Calculated properties

compound, symmetry, system, method, remark, result
FePTe, "P2₁/c, No. 14", -, DFT (PBEsol), -, calculated band gap 0.74 eV
AuCa₂CuO₄, "P4/mmm, No. 123", -, PBEsol+DMFT, -, largest local d moment surviving at long times in the paramagnet 0.064 μ_B; maximum equal-time d-shell moment 0.828 μ_B; quasiparticle mass renormalisation 1.089
ordered ZnS₀.₆Se₀.₂Te₀.₂, "R3m, No. 160", +1.5% (101̄0) biaxial strain, DFT (r2SCAN), -, unit cell dimension a 3.936 Å; c 49.20 Å; calculated density 4.691 g/cm^3; average nearest-neighbor distance 2.394 Å; shortest Se–X distance (X in the first shell) 2.445 Å; maximum first-shell bond length around selenium 2.479 Å
CuNi₂Sn, "I4̄m2, No. 119", -, PET-OMat-S (machine-learned potential), -, lowest Γ-point phonon frequency excluding acoustic modes (imaginary reported as negative) 115.2 cm^-1
AlB₄N₃P₂, "R3m, No. 160", -3% (0001) biaxial strain, DFT (r2SCAN), -, lattice strain Δd/d0 of the (0001) planes 0.812 %
AgCdCuGeS₂Se₂, "C2, No. 5", -, PBE0-1/3, -, calculated band gap 2.47 eV
ordered Hg₀.₂Zn₀.₈Te₀.₈S₀.₂, "I4̄, No. 82", -, DFT (PBEsol), doubtful, ε(0) 13.3
RuPb2, I4/mcm, -, DFT (PBEsol), -, heat of formation 0.25 eV atom⁻¹
ordered In₀.₄Al₀.₆P₀.₆Sb₀.₄, "R3m, No. 160", -, DFT (PBEsol), -, cell volume per atom 25.6 Å3/atom
Ga₂OTi₆, "Fm3̄m, No. 225", -, DFT (PBEsol), -, lowest Γ-point phonon frequency excluding acoustic modes (imaginary reported as negative) 153.8 cm^-1
ordered In₀.₇₅Ga₀.₂₅As, "R3m, No. 160", -, DFT (r2SCAN), -, cell volume per atom 27.1 Å3/atom
ordered Mo₂.₅W₀.₅Co, "P4̄m2, No. 115", -, DFT (r2SCAN), -, cell volume per atom 14.5 Å3/atom